Calculated properties

## Ag₂CuPS₄ (space group I-4), As_P, 1/4 substitution
PBEsol results
substitution energy: 0.8 eV

## V₂OF₄ (space group P-1), neutral Oᵢ, 28 atoms/cell
PBEsol results
remark: doubtful: it relaxed to a cell whose proportions differ from the given one's by over 8%
net spin magnetic moment per cell: 14 Bohr magnetons
maximum local spin moment: 1.529 Bohr magnetons

## Ca2BiSbO6 (space group R-3)
HISS results
calculated largest Eg near the Fermi energy: 4.476 eV
calculated energy gap between occupied and unoccupied states: 4.476 eV
GH: 70.21 GPa
E_Hill: 181.1 GPa
second-order elastic constant C11: 269.3 GPa
second-order elastic constant C12: 119.8 GPa

## Ga₄NPAs₂ (space group Pmm2), Sb_N, 1/4 substitution
r2SCAN results
substitution energy: -0.2 eV